* ScCu2N2I (P-6m2), neutral point defect Vac_{Cu}, 24-atom cell: DFT-r2SCAN mean outward displacement of first-shell atoms from the defect site 0.124 Å, maximum host-atom displacement 0.160 Å
* In3AlO6 (R3), neutral Al-on-In antisite (site 1 of 3), 40-atom cell: DFT-PBEsol mean outward displacement of first-shell atoms from the defect site -0.170 Å, maximum host-atom displacement 0.227 Å
* GaAlBi2 (P3m1), neutral point defect Vac_{Al}, 36-atom cell: DFT-PBEsol mean outward displacement of first-shell atoms from the defect site -0.401 Å, maximum host-atom displacement 0.451 Å
* A15 Mo3Ga, neutral point defect Vac_{Mo}, 32-atom cell: DFT-PBE mean outward displacement of first-shell atoms from the defect site -0.015 Å, maximum host-atom displacement 0.089 Å
* W4S5Se3 (Cm), neutral point defect Vac_{W} (site 1 of 4), 24-atom cell: r²SCAN+D3(BJ) mean outward displacement of first-shell atoms from the defect site 0.018 Å, maximum host-atom displacement 0.413 Å
* HfSnS2Se2 (P3m1), neutral Sn vacancy, 24-atom cell: PBE+D3(BJ) mean outward displacement of first-shell atoms from the defect site -0.204 Å, maximum host-atom displacement 1.160 Å
* Li2TaSbO6 (R3), neutral point defect Vac_{Sb}, 40-atom cell: DFT-PBEsol mean outward displacement of first-shell atoms from the defect site 0.239 Å, maximum host-atom displacement 0.666 Å
* Sc2Ta2Al3 (Cmmm), neutral Ta-on-Sc antisite, 28-atom cell: DFT-PBEsol mean outward displacement of first-shell atoms from the defect site -0.032 Å, maximum host-atom displacement 0.043 Å
* α-germanium selenide, neutral point defect Vac_{Ge}, 32-atom cell: rev-vdW-DF2 mean outward displacement of first-shell atoms from the defect site -0.068 Å, maximum host-atom displacement 0.274 Å
* GaAl4As4Sb (R3m), neutral point defect Ga_{Al} (site 3 of 4), 40-atom cell: DFT-PBEsol mean outward displacement of first-shell atoms from the defect site 0.001 Å, maximum host-atom displacement 0.006 Å
* KCu3S2 (C2/m), neutral S-on-Cu antisite (10-fold site), 36-atom cell: DFT-PBEsol mean outward displacement of first-shell atoms from the defect site 0.107 Å, maximum host-atom displacement 1.661 Å
* L12 CuPt3 (Pm-3m), neutral point defect Vac_{Cu}, 32-atom cell: DFT-PBE mean outward displacement of first-shell atoms from the defect site -0.031 Å, maximum host-atom displacement 0.031 Å
* VTaC2 (R-3m), neutral point defect Va_{V}, 28-atom cell: DFT-PBE mean outward displacement of first-shell atoms from the defect site 0.047 Å, maximum host-atom displacement 0.097 Å
* WMoSe3Te (P3m1), neutral Te vacancy, 24-atom cell: rev-vdW-DF2 mean outward displacement of first-shell atoms from the defect site -0.127 Å, maximum host-atom displacement 0.163 Å
* Mn3NiF8 (P2/m), neutral point defect Vac_{F} (site 3 of 4), 24-atom cell: DFT-PBEsol mean outward displacement of first-shell atoms from the defect site -0.105 Å, maximum host-atom displacement 0.256 Å
* TaNb4N5 (P-6m2), neutral Ta-on-Nb antisite (site 1 of 2), 40-atom cell: DFT-PBEsol mean outward displacement of first-shell atoms from the defect site -0.009 Å, maximum host-atom displacement 0.010 Å
* WVS2Se2 (P3m1), neutral point defect Va_{W}, 24-atom cell: PBE+D3(BJ) mean outward displacement of first-shell atoms from the defect site -0.015 Å, maximum host-atom displacement 0.112 Å
* CuPt-ordered GaAlAs2, neutral point defect Vac_{As} (next to 1 Al and 3 Ga), 28-atom cell: DFT-PBEsol mean outward displacement of first-shell atoms from the defect site -0.282 Å, maximum host-atom displacement 0.305 Å
* Mo2STe3 (P3m1), neutral point defect Vac_{Mo} (next to 3 S and 3 Te), 24-atom cell: rev-vdW-DF2 mean outward displacement of first-shell atoms from the defect site -0.025 Å, maximum host-atom displacement 0.159 Å
* Al2PSb (R3m), neutral point defect P_{Al} (next to 3 P and 1 Sb), 28-atom cell: DFT-PBEsol mean outward displacement of first-shell atoms from the defect site 0.046 Å, maximum host-atom displacement 0.128 Å
* Sb4Se3Te3 (P-1), neutral point defect Vac_{Se} (3-fold site), 30-atom cell: r²SCAN+D3(BJ) mean outward displacement of first-shell atoms from the defect site -0.155 Å, maximum host-atom displacement 0.509 Å
* Ga2Al2P3As (Pmm2), neutral point defect Ga_{Al}, 32-atom cell: DFT-PBE mean outward displacement of first-shell atoms from the defect site 0.006 Å, maximum host-atom displacement 0.009 Å
* MnPdAs (P31m), neutral point defect Pd_{As} (next to 6 Mn and 3 Pd), 27-atom cell: DFT-PBE mean outward displacement of first-shell atoms from the defect site -0.015 Å, maximum host-atom displacement 0.866 Å
* CdZnO2 (P3m1), neutral point defect Zn_{Cd}, 36-atom cell: DFT-PBEsol mean outward displacement of first-shell atoms from the defect site -0.181 Å, maximum host-atom displacement 0.217 Å